{"compound": "AlPt7", "space_group": "Fm-3m", "system": "at 2 GPa", "method": "r²SCAN+SOC", "average volume per atom [Å³/atom]": 14.9}
{"compound": "IrPt2Cu3", "space_group": "Pmmm", "method": "r2SCAN", "Debye temperature derived from elastic moduli [K]": 296.5}
{"compound": "Pt2PdCo3", "space_group": "P3m1", "method": "rMS-RPBEl", "calculated E_g [eV]": 0.00}
{"compound": "Be2Br3I", "space_group": "Cm", "system": "on the lattice of Be2Cl3I", "method": "HSE06+D3", "calculated minimum vertical band gap [eV]": 5.979}